First-principles data

With r2SCAN+rVV10, we obtain for the etch step (*Ge)2(*GeH)Ge(SH) + H2O(g) → (*Ge)2(*GeH)Ge(OH) + H2S(g) (H2O replacing SH) on Ge(100)-(2×1) with one SH and one H on each dimer, all SH on the same side of the dimer row (site Ge starting with bonds to S at 2.26 Å and to Ge at 2.45, 2.46, 2.50 Å, 1.28 nm² cell) a new Ge–O bond length in the product of 1.79 Å.